crystal  functional  ideal work of separation [J/m2]  closest atomic contact across the interface [Å]  interface dipole potential step ΔV [eV]
AlAs(110) [F$\bar{4}$3m]/InGaP$_2$(112) [P$\bar{4}$m2] [zincblende (110)] interface  r²SCAN+rVV10  1.94  2.36  -0.0190